Simulation summary

gaseous AlH(SiH3)⁺, singlet, cation of: hydrido(silyl)aluminium by ωB97X-D3(BJ) -> Al-H distance (center to ligand) 1.560 Å, Al-Si distance 2.444 Å, H-Al-Si angle 180 degrees
gaseous AlHEt2⁺, doublet, cation of: diethylhydridoaluminium by ωB97X-D3(BJ) -> Al-H distance (center to ligand) 1.562 Å, shortest Al-C distance (center to ligand) 1.926 Å, longest Al-C distance (center to ligand) 2.201 Å, C-Al-C angle 108 degrees, smallest C-Al-H angle 106 degrees, largest C-Al-H angle 146 degrees
gaseous AlH(NMe2)2, name: bis(dimethylamido)hydridoaluminium by ωB97X-D3(BJ) -> Al-H distance (center to ligand) 1.582 Å, Al-N distance (center to ligand) 1.777 Å, H-Al-N angle 118 degrees, N-Al-N angle 123 degrees
saddle point for the gas-phase AlH(CH3)2 + Si2H6 → Al(SiH3)(CH3)2 + SiH4 silylation reaction, singlet path by ωB97X-D3(BJ) -> Al-H distance (breaking bond) 1.69 Å, Al-H Mayer bond order (breaking bond) 0.44, Si-Si distance (breaking bond) 2.65 Å, Si-Si Mayer bond order (breaking bond) 0.55, Al-Si distance (forming bond) 2.53 Å, Al-Si Mayer bond order (forming bond) 0.48